First-principles data

Crystal  Space group  Theory  Result
Ba2ZnSbO6  R-3m  r²SCAN  shortest Sb–O distance 1.94 Å; shortest Zn–O distance 2.00 Å; shortest Ba–O distance 2.91 Å
CdAl4P4Se  R3m  GW (G0W0@r2SCAN)  calculated electronic band gap 2.7 eV
Tl2SeOF4  Cmcm  HSE  calculated smallest direct gap 4.47 eV; calculated band gap with SOC 4.29 eV; calculated lowest direct bandgap including spin-orbit interaction 4.29 eV
La2Cu4AlSi3  P-4m2  r²SCAN  magnitude of CQ(Al) 10.5 MHz; highest zero-field quadrupole resonance frequency of the Al nuclei 3.14 MHz
Cs2Ce2ZrSe6  C2/m  r2SCAN+rVV10  shortest Zr–Se distance 2.73 Å; shortest Ce–Se distance 2.97 Å; shortest Cs–Se distance 3.57 Å
Ba3Bi6MgSe13  P21/m  r2SCAN+rVV10  average Bader volume of Ba 26.8 Å³; average Bader volume of Bi 24.3 Å³; average Bader volume of Mg 6.7 Å³; average Bader volume of Se 33.6 Å³
Y2CoAl4Ge2  I4/mmm  r²SCAN  principal component of the electric field gradient at the yttrium site 1.74 ×10²¹ V/m²; EFG asymmetry (Y) 0.00; principal component of the electric field gradient at the cobalt site 2.32 ×10²¹ V/m²; EFG asymmetry (Co) 0.00; magnitude of CQ(Co) 23.5 MHz; highest zero-field quadrupole resonance frequency of the Co nuclei 5.04 MHz
La2Ga2Al5  P4/mmm  r²SCAN  ε2^inter(3 eV) 17; ε2^inter(5 eV) 7.3
Ba2Au3Zn4Sn  P-4m2  r²SCAN  number of 5s electrons per tin atom in filled states 1.8; centre of gravity of the occupied Sn 5s states with respect to the Fermi energy -7.24 eV; number of 5p electrons per tin atom in filled states 3.7; centre of gravity of the occupied Sn 5p states with respect to the Fermi energy -2.60 eV
K2LiPaO4  P2/m  HSE  calculated smallest direct gap 5.11 eV; calculated band gap with SOC 4.86 eV; calculated lowest direct bandgap including spin-orbit interaction 4.96 eV
Sr3Ni2Ga3  Cmcm  r²SCAN  spectral width of the hyperbolic regime 0.00 eV; average interband dielectric loss factor ε″ over the 800–2500 nm band 37
Ca3Pd4Si4  Immm  r²SCAN  density of electronic states at εF 0.40 per eV per atom
Li4Ca3Si2N6  C2/m  r2SCAN shifted to the HSE06 gap  direct absorption edge (α = 1 μm⁻¹) 3.61 eV; calculated absorption threshold measured from the band-gap energy 0.09 eV; direct absorption edge (α = 10 μm⁻¹) 4.61 eV; direct contribution to the absorption coefficient at 589 nm 0.00 per μm; limiting efficiency of a 0.5-micrometre-thick solar cell based on the direct absorption spectrum 0.8 %
CoPt5  C2/m  r²SCAN  mass per unit volume 19.4 g cm⁻³
K2NpO2Cl4  C2/m  r2SCAN+U  magnetic moment per atom 0.1 μB per atom
Ca2Pd4GaAs3  P-4m2  r²SCAN  plasma frequency 4.39 eV; root-mean-square Fermi velocity 5.21 ×10⁵ m/s; ρ0λ product 13.8 ×10⁻¹⁶ Ω m²; lowest plasma frequency ωp 3.71 eV; Drude plasma energy (maximum over directions) 4.69 eV; ρλ product along the best axis 11.9 ×10⁻¹⁶ Ω m²